RuRb2Cs2O4 (C2/m, no. 12) was studied in r²SCAN, where its number of 5p electrons per cesium atom in filled states equals 5.9, its occupied Cs 5p band centre relative to the VBM equals -8.72 eV, its number of 4p electrons per rubidium atom in filled states equals 5.9, its occupied Rb 4p band centre relative to the VBM equals -11.45 eV, its number of 4d electrons per ruthenium atom in filled states equals 6.0 and its occupied Ru 4d band centre relative to the VBM equals -3.15 eV.
Sn2Zr8C3N3 (P-3m1, no. 164) was studied in r²SCAN, where its unscreened free-carrier plasma energy ħω_p equals 3.49 eV, its minimum Drude plasma frequency over polarization directions equals 2.60 eV, its lowest volume plasmon energy E_p equals 15.79 eV, its −ε_1/ε_2 at 633 nm equals 0.13, its solar absorptance of an opaque sample equals 42 % and its T_vis of a 10 nm film equals 24 %.
NbLaSr2N4 (Pmn2_1, no. 31) was studied in r²SCAN, where its electron effective mass m_n* (density of states) equals 1.0 m_0, its effective conduction band density of states (300 K) equals 2.5e+19 cm⁻³, its energy separation between the two lowest conduction bands equals 0.25 eV, its hole mass equals 2.4 m_0, its hole DOS effective mass equals 3.5 m_0 and its effective density of states for holes at T = 300 K equals 1.6e+20 cm⁻³.
Within r²SCAN, Y6Al2Sb (Immm) is found to have an average Bader charge of Y of 1.06 e, an average Bader charge of Al of -2.08 e and an average Bader charge of Sb of -2.18 e.
In4NiSr (Cmcm, no. 63) was studied in r²SCAN, where its elastic stiffness C44 equals 29.6 GPa, its elastic stiffness C55 equals 43.0 GPa and its elastic stiffness C66 equals 33.7 GPa.
Within r2SCAN+U shifted to the HSE06 gap, NaCeMgBr6 (P-31c) is found to have a static refractive index n(0) of 1.69, an ion-clamped dielectric constant of 2.85, a refractive index at a wavelength of 589 nm of 1.71, a Δn (long-wavelength limit) of 0.028, an optical anisotropy Δn (589 nm) of 0.030 and an Abbe value of 49.
Within r²SCAN, AuAgTiZr (P4mm, no. 99) is found to have a Zr-4d N(E_F) per eV per Zr atom of 0.62, a Ti-3d N(E_F) per eV per Ti atom of 0.92, an Ag-4d N(E_F) per eV per Ag atom of 0.038 and an Au-5d N(E_F) per eV per Au atom of 0.048.
Rb2FeP2O6 (C2/m) was studied in r2SCAN+U, where its energy separation to the next valence band of the same spin equals 0.77 eV.
Within r²SCAN, Ag2Zr (I4/mmm, no. 139) is found to have an average Bader charge of Zr of 1.47 e and an average Bader charge of Ag of -0.74 e.
RaCs6Br8 (R-3, no. 148) was studied in r2SCAN+SOC, where its spin-splitting energy ΔE (VB) equals 0.00 meV, its valence-band spin-splitting constant equals 0.00 eV Å, its spin-splitting energy ΔE (CB) equals 0.00 meV and its linear spin-splitting coefficient of the conduction band equals 0.00 eV Å.
InCa2SbP (P2_1/m, no. 11) was studied in HSE06, where its calculated energy gap equals 0.00 eV.
Within r²SCAN, Cu2Rh5Cr (I4/mmm, no. 139) is found to have a volume per atom of 13.1 Å³ per atom.